Calculated properties

| Formula | Space group | System | Functional | Remark | Base-10 logarithm of the mass-action constant for pair formation at 100 °C (dilute solution, concentrations per host atom) | Base-10 logarithm of the mass-action constant for pair formation at 400 °C (dilute solution, concentrations per host atom) |
|---|---|---|---|---|---|---|
| Ir | Fm-3m | pair formed by an off-center O_Ir substitutional defect and an interstitial C atom, supercell, N_sites = 108 | r²SCAN | not checked against measurements; may include binding to the vacancy beside O; the interaction reaches far, so further shells and periodic images may matter; only an order of magnitude, with no vibrational entropy | 16.7 | 9.5 |
| Cu | Fm-3m | substitutional W-Cl pair (both on Cu sites), supercell, N_sites = 108 | PBEsol on rescaled r²SCAN geometries | not checked against measurements; only an order of magnitude, with no vibrational entropy | 2.8 | 2.3 |
| Ag | Fm-3m | substitutional Cu-In pair (both on Ag sites), supercell, N_sites = 108 | PBEsol on rescaled r²SCAN geometries | not checked against measurements; only an order of magnitude, with no vibrational entropy | 1.7 | 1.6 |
| Al | Fm-3m | F_Al–F_Al pair (both F atoms off-center), supercell, N_sites = 108 | PBEsol on rescaled r²SCAN geometries | not checked against measurements; takes r2SCAN's k-mesh correction, which is too large for this functional; may include binding to the vacancy beside F; the two sharing one site, which wasn't tried, may be lower; the interaction reaches far, so further shells and periodic images may matter; only an order of magnitude, with no vibrational entropy | 11.8 | 6.1 |